Calculated properties

Compound  System  Theory  Remark  Result
the aqueous cleavage of the Si-O bond of Si(OH)3-OB(OH)3⁻ (a cluster model of borosilicate glass) by H3PO4 with H3O⁺  3 further explicit waters, etchant at 1 mol/L, its parts already together, associative path  PBE0-D3(BJ)/SMD//B3LYP-D4  this method missed its lab check; the change with temperature is unreliable  log10 of the reaction rate per bond in 1/s from the Eyring equation at 80 °C with the preassociated etchant complex at 1 M 3.6; log10 of the reaction rate per bond in 1/s from the Eyring equation at 160 °C with the preassociated etchant complex at 1 M 5.2
the aqueous oxidation of the Ge-Si bond of GeH(SiH3)2-SiH3 (a cluster model of SiGe) by H2O2 with F⁻  3 further explicit waters, etchant at 1 mol/L, its parts already together, multistep oxidation  PBE0-D3(BJ)/SMD//B3LYP-D4  this method missed its lab check; the change with temperature is unreliable; ωB97M-V's barriers for Ge and SiGe are far above those from measured etch rates  log10 of the reaction rate per bond in 1/s from the Eyring equation at 80 °C with the preassociated etchant complex at 1 M -1.7
Si–O bond cleavage in Si(C2H5)(CH3)2-OSiH3 (silylated oxide or low-k film cluster model) by OH⁻ in aqueous solution  3 further explicit waters, etchant at 1 mol/L, associative path  LC-ωPBE-D3(BJ)/SMD//B3LYP-D4  this method missed its lab check; the change with temperature is unreliable  log10 of the pseudo-first-order Eyring rate constant per bond in s⁻¹ at 80 °C and 1 mol/L etchant -0.6
HF attack on a Ga(OH)2(H2O)-AsH2 cluster representing GaAs with Ga–As bond rupture in aqueous medium  4 further explicit waters, etchant at 1 mol/L, a path on which the metal first binds the new group  r2SCAN-D4/SMD//B3LYP-D4  this method missed its lab check; the change with temperature is unreliable; the metal has fewer neighbors than in many solids, so may react far more easily than its film; the metal may hold too few waters; ωB97M-V's barriers on metals are below measured ones  log10 of the pseudo-first-order Eyring rate constant per bond in s⁻¹ at 80 °C and 1 mol/L etchant 2.4